{"compound": "VRuRhZn", "space_group": "No. 216", "system": "(110) surface, 4.2 Å film", "method": "r2SCAN+SOC", "remark": "doubtful", "density of states within about 0.2 eV of the Fermi level [states/eV per atom]": 0.656}
{"compound": "In2Se", "space_group": "No. 194", "system": "(0001) surface, 11.3 Å film", "method": "LDA", "density of states within about 0.2 eV of the Fermi level [states/eV per atom]": 0.295}
{"compound": "IrRhNi2Al4", "space_group": "No. 166", "system": "(11-20) surface, 4.2 Å film", "method": "vdW-DF2", "density of states within about 0.2 eV of the Fermi level [states/eV per atom]": 0.591}
{"compound": "Hf4CN", "space_group": "Cmmm", "system": "(010) surface, 3.8 Å film", "method": "r²SCAN", "density of states within about 0.2 eV of the Fermi level [states/eV per atom]": 0.907}